Computed values

Si(0)-Si(III)-O hop of B at the interface between (110)-oriented silicon and SiO2 (structural model E, entry 6, 2.39 Å Si-Si bond, 125° Si-O-Si angle, system charge +1); HSE06 (VASP, on a learned potential's structure); reaction energy of the hop: -0.530 eV